- B4N3P (space group Cm, No. 8), (010) slab, film thickness 5.4 Å: LDA (remark: doubtful: it includes the strain energy of another functional's geometry) γ_surf -0.2 J/m2
- TaNbP2 (space group Imm2, No. 44), neutral Ta vacancy defect (VTa), supercell of 36 atoms: MS2 calculated energy gap between occupied and unoccupied states 0.000 eV
- Mg2ZnO3 (space group Immm, No. 71), (001) slab, film thickness 18.1 Å: rigid-ion Morse (force field) γ_surf 2.0 J/m2
- LiNbO3-type ZnGeO3 (space group R3c), (11-20) surface, 10.1 Å film: PET-OMAD-S (machine-learned potential) γ_surf 1.2 J/m2
- NaCrO2 (space group C2/m), neutral Cr-on-Na antisite, 32-atom cell: PBEsol (remark: doubtful: the moment doesn't fit the electron count, so bands are partly filled on this k-mesh) cell spin magnetic moment 4.894 μ_B, largest atomic spin magnetic moment 3.317 μ_B
- BaPtSb (space group P-6m2), Fe substituting for Pt, 1 in 8: WC (remark: doubtful: it includes the strain energy of another functional's geometry) ΔE_sub 1.9 eV
- Hf2SnS6, neutral S vacancy defect (VS) (next to 1 Hf and 2 Sn) in a sheet, supercell of 27 atoms: HSE06 calculated maximum gap around the Fermi energy 1.303 eV, calculated energy gap between occupied and unoccupied states 1.303 eV
- Ge4SSe3 (space group Pmc21, No. 26), nanosheet, 2 monolayers: LDA (remark: doubtful) electron affinity 3.7 eV
- Li4Cd2SnGeS8 (space group Pm, No. 6): PET-OMAD-S (machine-learned potential) ΘD (elastic) 258.8 K
- AgAl (space group P-6m2, No. 187), (11-20) slab, film thickness 8.8 Å: SevenNet-l3i5 (machine-learned potential) γ_surf 0.9 J/m2
- Ti6Ni7Ga16 (space group Fm-3m), neutral Ni interstitial, 29-atom cell, from the pure elements: optB88-vdW (remark: doubtful: it includes the strain energy of another functional's geometry) E_form -0.8 eV
- GaAlN2 (space group P3m1, No. 156), (11-20) slab, film thickness 7.9 Å: HSE06@PBE calculated bandgap energy 3.4 eV